DFT results

Task: estimate the DFT-HSE06 result for an Au-for-Si substitution in 3C-carborundum (3C polytype, charge +1, spin 1, about C1 symmetry, nucleus: C with 3 Si at 1.86 to 1.87 Å and 1 Au at 2.12 Å, with the most spin) (remark: the ground state is unsure).
Answer: ¹³C Fermi contact term a 19.3 MHz, dipolar ¹³C hyperfine coupling constant T (A∥ = a_iso + 2T) 17.4 MHz, site spin magnetisation (Voronoi-cell integration) 0.391 electrons, local s-channel spin population (PAW-sphere projection) 0.012 electrons and p-orbital spin population in the atom's PAW sphere 0.210 electrons